DFT results

With Boltzmann equation in PET-MAD, on a structure that the potential relaxed and DFT didn't, we obtain for LaCuO2 (R-3m) (temperature: 300, grain: 50) an average κL at room temperature (MLIP, BTE) of 14.84 W/(m K), a phonon thermal conductivity in the direction of highest conductivity at room temperature from Boltzmann transport calculations with an ML potential of 16.28 W/(m K), a lattice contribution to the thermal conductivity at room temperature, minimized over direction (Boltzmann equation, ML interatomic potential) of 14.12 W/(m K), a ratio of maximum to minimum directional lattice thermal conductivity at room temperature from the Boltzmann transport equation with a machine learning interatomic potential of 1.15, a direction-averaged LTC in the isotopically pure limit at room temperature (MLP-based phonon BTE) of 14.89 W/(m K) and a mode-averaged relative phonon linewidth ⟨Γ/ω⟩ (MLFF + BTE, 300 K) of 2.63 %.
With r2SCAN+D4 with the gap of HSE06, we obtain for α-germanium monosulfide (remark: the shortest wavelength that was tried) a short-wavelength limit of anomalous group-velocity dispersion in a waveguide of 1304 nm.
Calculations on Sc2Hf2InGaN2 (P3m1) with r2SCAN yield a ρph(300 K) along the best-conducting direction (r2SCAN) of 11.42 μΩ·cm, a resistivity anisotropy ρ_max/ρ_min (r2SCAN) of 31.99, a ρph(77 K) from Ziman's formula with r2SCAN of 2.37 μΩ·cm, a phonon-limited (1/ρ)(dρ/dT) at room temperature from r2SCAN of 0.395 % per K, a r2SCAN Drude scattering time τ at room temperature of 18.9 fs and an unscreened plasma frequency ωp from the r²SCAN functional of 3.91 eV.
Calculations on the (0001) facet of WCu6O12 (R-3) with r2SCAN yield a surface energy per unit area of 0.00 J m-2.
Experiment gives SnTe (cubic, Fm-3m) an electronic permittivity of 46.3 (298 K). With HSE06, on the structure from r2SCAN+rVV10, we obtain for tin monotelluride (Pnma) a HSE06 electronic dielectric constant of 19.24.
With Boltzmann equation in PET-MAD, on a structure that the potential relaxed and DFT didn't, we obtain for ScAuZn2O4 (P-3m1) (temperature: 300) an average κL at room temperature (MLIP, BTE) of 14.94 W/(m K), a phonon thermal conductivity in the direction of highest conductivity at room temperature from Boltzmann transport calculations with an ML potential of 18.33 W/(m K), a lattice contribution to the thermal conductivity at room temperature, minimized over direction (Boltzmann equation, ML interatomic potential) of 8.17 W/(m K), a ratio of maximum to minimum directional lattice thermal conductivity at room temperature from the Boltzmann transport equation with a machine learning interatomic potential of 2.24, a direction-averaged LTC in the isotopically pure limit at room temperature (MLP-based phonon BTE) of 15.45 W/(m K) and a mode-averaged relative phonon linewidth ⟨Γ/ω⟩ (MLFF + BTE, 300 K) of 1.26 %.
Calculations on lithium triborate (P21) (temperature: 300, mass of: Li, mass: 2.0) with Boltzmann equation in r2SCAN, with Li's mass set to 2 yield an off-diagonal share of the phonon thermal conductivity at room temperature from r2SCAN Boltzmann transport with one atomic species assigned a different mass of 15.00 %, a Γ_4ph/Γ_total of heat-carrying phonons at room temperature (r2SCAN, BTE, mass of one element changed) of 11.0 %, a phonon mean free path at 50% cumulative lattice thermal conductivity at room temperature (BTE, r2SCAN, one element's mass changed) of 45.9 nm, a κL along a at room temperature (BTE, r2SCAN, one element's mass modified) of 8.58 W/(m K), a b-axis lattice thermal conductivity at room temperature (BTE, r2SCAN) with the atomic mass of one element changed of 8.27 W/(m K) and a lattice thermal conductivity along the c axis at room temperature (BTE, r2SCAN, one element's mass modified) of 4.20 W/(m K).
With r2SCAN, for the best-conducting or the mean polarisation, we obtain for Sc4CN3 (Pm-3m) (remark: above a zero of ε1 at 1.40 eV that is too damped to count) a lowest plasmon energy ħω_p (highest-conductivity or averaged polarization) of 12.65 eV.